Simulation summary

Q: What does r²SCAN ΔSCF on r²SCAN+rVV10 geometries give for a C atom (in C6H18N3Ta; bonded to 3 H and N; one of 6 alike) of the adsorbed product of the step O-Ta(NMe2)4* + H → O-Ta(NMe2)3* + HNMe2 (earlier: Ta(NMe2)5 binds at O-H and loses NMe2 as HNMe2) on (101) surface of α-cristobalite SiO$_2$ with a single-silanol density of 4.9 nm⁻² (at a coverage of 0.61/nm²) (remark: not checked against measurements; the product may have lower forms)?
A: The ΔE$_b$ C 1s relative to C bonded to 3 H and N in PDMAT vapor is 0.40 eV, the initial-state part of the C 1s shift (relative to C bonded to 3 H and N in gaseous Ta(NMe2)5) is 0.87 eV and the final-state (screening) part of the C 1s shift (relative to C bonded to 3 H and N in gaseous Ta(NMe2)5) is -0.47 eV.